Crystal & Space group & System & Functional & Remark & Defect formation energy [eV] \\
\hline
MgNi₄Al₈ intermetallic & C2/m & neutral nickel-on-aluminum antisite (10-fold site), 26-atom cell, chemical potentials of the pure elements & HSE06 & doubtful: it includes the strain energy of another functional's geometry & -0.36 \\